Simulation summary

Calculations on orthorhombic ordered ZnS₀.₅Se₀.₅ in Cmc2₁ with Stillinger-Weber (force field) yield a ΔE vs. Pm order of 1.533 meV per atom.
With BEEF-vdW, we obtain for triclinic ordered MoSe₁.₅Te₀.₅ in P-1 (ordering with P-1 symmetry, 41% of pairs unlike) (remark: doubtful: it includes the strain energy of another functional's geometry) a ΔE vs. Pm order of 5.313 meV per atom.
With SevenNet-0 (machine-learned potential), we obtain for monoclinic MnFe₅CoGe in Cm a ΔE vs. Pm order of -3.479 meV per atom.
With r2SCAN+rVV10, we obtain for monoclinic ordered LaFeSi₀.₅Ge₁.₅ in Cm (remark: doubtful: it includes the strain energy of another functional's geometry) a ΔE vs. Pm order of 32.22 meV per atom.
Calculations on monoclinic Fe₂S₃N in C2/m (ordering with C2/m symmetry, 50% of pairs unlike) with HSE06 (remark: doubtful: it includes the strain energy of another functional's geometry) yield a ΔE vs. Pm order of 70.70 meV per atom.
With rMS-RPBEl, we obtain for monoclinic PdPt₃Si₄ in Cm (remark: doubtful: it includes the strain energy of another functional's geometry) a ΔE vs. Pm order of 1.629 meV per atom.
Calculations on triclinic PdPtNi₂Si₄ in P1 (ordering with P1 symmetry, 33% of pairs unlike) with optB88-vdW (remark: doubtful: it includes the strain energy of another functional's geometry) yield a ΔE vs. Pm order of -1.303 meV per atom.
Calculations on triclinic ordered LiCNSe₀.₅S₀.₅ in P1 (ordering with P1 symmetry, 67% of pairs unlike) with LDA (remark: doubtful: it includes the strain energy of another functional's geometry) yield a ΔE vs. Pm order of -0.427 meV per atom.